LuBiO3 (Pnma) / r2SCAN+D3(BJ) / direction-averaged hole mass m_h (harmonic mean) 1.571 m_e
KRb5Br6 (Cm) / LDA / direction-averaged hole mass m_h (harmonic mean) 1.171 m_e / ΔH_mix relative to RbBr (R3m) and KBr (R3m) 0.920 meV/atom
PdN2O6 (P2_1/c) / optB88-vdW (remark: doubtful) / direction-averaged hole mass m_h (harmonic mean) 3.515 m_e
Zr2TiPd3GeSi2 (Imm2) / r2SCAN / direction-averaged hole mass m_h (harmonic mean) 0.621 m_e / median optical excitation energy 2.955 eV / ΔH_mix relative to Ti3Pd3GeSi2 (Imm2) and Zr3Pd3GeSi2 (Imm2) 9.012 meV/atom
Cd4MnS4Se (I-4) / PBEsol / direction-averaged hole mass m_h (harmonic mean) 0.205 m_e / G_VRH 16.71 GPa / polycrystalline Young's modulus (Hill) 45.87 GPa / stiffness matrix element C11 78.60 GPa / stiffness matrix element C12 48.45 GPa / stiffness matrix element C13 53.65 GPa
Mg2GeSiAs4 (I-4) / MS1 / direction-averaged hole mass m_h (harmonic mean) 0.260 m_e
InSiTeS2, 2D slab / r2SCAN / direction-averaged hole mass m_h (harmonic mean) 0.684 m_e
Fr2TaOCl5 (I4mm) / SOGGA / direction-averaged hole mass m_h (harmonic mean) 2.385 m_e
Fr3Cu3Sb2 (R-3m) / r2SCAN+SOC / direction-averaged hole mass m_h (harmonic mean) 0.862 m_e
Sr3AsBi (Pmmn) / WC / direction-averaged hole mass m_h (harmonic mean) 0.804 m_e
Cs2KMoBr6 (Fm-3m) / optPBE-vdW / direction-averaged hole mass m_h (harmonic mean) 2.815 m_e / largest local magnetic moment (spin contribution) 2.449 μB
Zn2OSe (I-42d) / r2SCAN / direction-averaged hole mass m_h (harmonic mean) 0.414 m_e